Calculated properties

We ran MACE-MPA-0 (machine-learned potential) on YGa2AlP4 in Pm and found that its atomic volume is 23.1 Å3/atom.